Calculated properties

- Ge3 Mg4 O16 Sn3 in P3m1, neutral interstitial H (Hᵢ), 26-atom cell: DFT-r2SCAN largest displacement of a host atom 0.319 Å
- Cd2 Mg1 S2 Te1 in P3m1, neutral interstitial O (Oᵢ), 24-atom cell: DFT-r2SCAN largest displacement of a host atom 1.562 Å
- NbOCl2Br in C2, neutral O vacancy, 30-atom cell: rVV10 largest displacement of a host atom 0.348 Å
- P3 Pd1 Si2 in Imm2, neutral interstitial Si (Siᵢ), 30-atom cell: DFT-r2SCAN largest displacement of a host atom 0.335 Å
- YCd2BiO6 in R3, neutral H interstitial, 30-atom cell: DFT-r2SCAN largest displacement of a host atom 0.415 Å
- TiNbCo4 in C2/m, neutral N interstitial, 36-atom cell: DFT-PBEsol largest displacement of a host atom 0.454 Å
- Hf3TiS4Se4 in P-3m1, neutral S interstitial, 36-atom cell: r2SCAN+D3(BJ) largest displacement of a host atom 1.046 Å
- delafossite PdCoO2 in R-3m, neutral C interstitial, 28-atom cell: DFT-r2SCAN largest displacement of a host atom 0.183 Å
- Cu1 Ga1 Mg3 Pd1 Y3 in P3, neutral interstitial Y (Yᵢ), 27-atom cell: DFT-r2SCAN largest displacement of a host atom 0.967 Å
- tetragonal GeS₂ in I4̄2d, neutral interstitial Ge (Geᵢ), 30-atom cell: DFT-PBEsol largest displacement of a host atom 1.792 Å
- Al5 N6 Sc1 in P31m, neutral interstitial O (Oᵢ), 36-atom cell: DFT-HSE06 largest displacement of a host atom 0.598 Å
- BaCrSeO6 in C2, neutral Ne interstitial, 27-atom cell: DFT-r2SCAN largest displacement of a host atom 0.048 Å
- Np1 Sb1 Se1 in P4/nmm, neutral interstitial Sb (Sbᵢ), 24-atom cell: DFT-PBEsol largest displacement of a host atom 2.093 Å
- Ga2 P1 Sb1 in P1, neutral interstitial H (Hᵢ), 32-atom cell: DFT-r2SCAN largest displacement of a host atom 0.606 Å
- Ca1 Cu7 O12 in Im3̄, neutral interstitial C (Cᵢ), 40-atom cell: DFT-r2SCAN largest displacement of a host atom 1.175 Å
- D03 Fe₃Al, neutral interstitial H (Hᵢ), 32-atom cell: DFT-r2SCAN largest displacement of a host atom 0.118 Å